| formula | symmetry | case | functional | result |
|---|---|---|---|---|
| Co3PdPt2 | P4/mmm | (103) surface, slab: large | DFT-r2SCAN | r²SCAN adsorption energy of O -0.19 eV |
| Sc6Hf6Ti4C11 | R-3m, no. 166 | dilute O dopant | DFT-r2SCAN | solution energy of O on the C site -6.97 eV; C-site substitutional solution enthalpy of O at solute saturation -0.12 eV; relaxation volume of O on the C site -4.9 Å^3 |